DFT results

corundum (Al2O3), Ga_Al-V_Al associate, charge 0, spin 3/2, about C1 symmetry, nucleus: O with 3 Al at 1.87 to 1.94 Å, 3.23 Å from the atom with the most spin / r2SCAN on HSE06 geometries (remark: a state with opposed spins is lower; the ground state is unsure) / ¹⁷O quadrupole coupling constant: -11.4 MHz / N↑ − N↓ in the atom's Voronoi cell: 0.702 electrons
rutile SnO2 (P42/mnm), Sc_Sn, charge 0, spin 1/2, about Cs symmetry, nucleus: O with 2 Sn at 2.16 to 2.18 Å and 1 Sc at 2.26 Å, with the most spin / r2SCAN on HSE06 geometries / ¹⁷O quadrupole coupling constant: -8.54 MHz / N↑ − N↓ in the atom's Voronoi cell: 0.647 electrons
monoclinic ZrO2, vanadium atom occupying a Zr lattice site, charge -2, spin 3/2, about C1 symmetry, nucleus: O with 2 Zr at 1.97 to 2.09 Å and 1 V at 2.05 Å, 2.05 Å from the atom with the most spin / r2SCAN on HSE06 geometries / ¹⁷O quadrupole coupling constant: 0.33 MHz / N↑ − N↓ in the atom's Voronoi cell: 0.038 electrons
monoclinic HfO2 (P21/c), C_O-Mg_Hf associate, charge 0, spin 1, on the O site with 3 Hf at a mean 2.08 Å, about C1 symmetry, nucleus: O with 4 Hf at 2.10 to 2.28 Å, 2.59 Å from the atom with the most spin / r2SCAN on HSE06 geometries (remark: the ground state is unsure) / ¹⁷O quadrupole coupling constant: -0.93 MHz / N↑ − N↓ in the atom's Voronoi cell: 0.045 electrons
Mg1 O1 (Fm-3m), Na_Mg-V_Mg associate, charge 0, spin 3/2, about Cs symmetry, nucleus: O with 4 Mg at 2.02 to 2.17 Å and 1 Na at 2.25 Å, with the most spin, mean of 2 alike / r2SCAN on HSE06 geometries / ¹⁷O quadrupole coupling constant: -12.6 MHz / N↑ − N↓ in the atom's Voronoi cell: 0.685 electrons
Hf1 O4 Zr1 (Pc), W_Hf, polar orthorhombic phase, Hf and Zr in alternate (001) planes, charge 0, spin 1, about C1 symmetry, nucleus: O with 1 W at 2.04 Å, 1 Hf at 2.13 Å and 1 Zr at 2.16 Å, 2.04 Å from the atom with the most spin / r2SCAN on HSE06 geometries / ¹⁷O quadrupole coupling constant: 2.70 MHz / N↑ − N↓ in the atom's Voronoi cell: 0.077 electrons
zircon (ZrSiO4), Y_Zr-H_i associate, charge -1, spin 1/2, about C1 symmetry, nucleus: O with 1 Si at 1.61 Å and 2 Zr at 2.18 to 2.20 Å, 2.2 Å from the atom with the most spin / DD-PBE0 on HSE06 geometries (remark: this charge is never the stable one; the sign means little, as η is near 1) / ¹⁷O quadrupole coupling constant: -2.73 MHz
tetragonal GeO2, Si_Ge-V_Ge associate, charge -2, spin 1, about C1 symmetry, nucleus: O with 1 Si at 1.80 Å and 1 Ge at 1.93 Å, 4.16 Å from the atom with the most spin / DD-PBE0 on HSE06 geometries (remark: the sign means little, as η is near 1) / ¹⁷O quadrupole coupling constant: -13.1 MHz